CHOH/Ir(211) with 1.6 EtCp nm⁻² preadsorbed, lateral cell area: 1.82 nm² | r2SCAN+rVV10//rev-vdW-DF2 (remark: the same calculation in rev-vdW-DF2 missed its lab check on clean surfaces) | formation energy relative to CH4(g), H2O(g) and H2(g) 0.44 eV
H adatom on Rh(211) already carrying 7.5 C atoms/nm², lateral cell area: 1.07 nm² | optB88-vdW//rev-vdW-DF2 (remark: the same calculation in rev-vdW-DF2 missed its lab check on clean surfaces; the surface itself rearranges; the search may have missed a lower arrangement of the layer; may include a further rebuilding of the surface) | formation energy relative to H2(g) -0.55 eV | change in adsorption energy relative to the clean surface (positive = weaker binding) -0.03 eV
interstitial O near the interface of Hf0.5Zr0.5O2/SiO2 on Si(001), 1.7 Å into the amorphous Hf0.5Zr0.5O2 from interface 2, the first interface of SiO2 with Hf0.5Zr0.5O2, bonded to 1 Si + 1 Zr at charge -2, Fermi level at the VBM of Si, against O2 molecules | hybrid DFT (HSE06) (remark: one site in one model; the defect moves or rebonds away from this site; not checked against measurements) | defect formation energy E_f for q = -2 -1.97 eV
N on C's site near the interface of SiO2 on the polar faces of 4H-SiC, 6.4 Å into the 4H-SiC from interface 1, the Si face, (0001), of 4H-SiC against SiO2, at a site bonded to 4 Si, Fermi level at the VBM of 4H-SiC, against N2 molecules and graphite | DFT (r2SCAN) (remark: one site in one model; not checked against measurements) | defect formation energy E_f for q = +1 -2.26 eV